Computed values

MoAlB MAB phase (space group Cmcm), N substituting for B, 1 in 10; DFT (r2SCAN); density of states within about 0.4 eV of the Fermi energy: 0.236 states/eV per atom
ScGe2InTe5 (space group P3m1), Sb on the Te site (Sb_{Te}) (site 1 of 5), doped with 5% antimony; DFT (LDA) (remark: doubtful: the average over energy may be far from the value at the Fermi level itself, and can even change the other way); density of states within about 0.4 eV of the Fermi energy: 0.371 states/eV per atom